Calculated properties

At the r²SCAN ΔSCF on r²SCAN+rVV10 geometries level, an F atom (in F2N; bonded to N; one of 2 alike) of reacted NF3 (split into F2N (on Ge) and F (on Ge)) on H/Ge(100)-(2×1) (1 ML, one H per dimer atom) (adsorbate coverage of 0.78 per nm²) (remark: not checked against measurements; other products may be lower) shows an initial-state contribution to the fluorine 1s chemical shift from fluorine bonded to nitrogen in NF₃ vapour of -1.83 eV.